[HSE06 ΔSCF] Si(001)–SiO2 interface model 2, Si atom (bonded to 1 O at 1.71 Å and 3 Si at 2.33 to 2.41 Å; 4.4 Å from the defect's centre; 2.7 Å into the Si from the interface) at a regular Si-Si bond with added H (charge +1; 1.9 Å into the Si from the interface) in a stack (remark: atoms' shifts narrowly missed their lab check; one small model of the interface; the frozen core made Si's shifts 12% too large in test molecules): XPS binding-energy shift of Si 2p from the same atom's defect-free value = 0.34 eV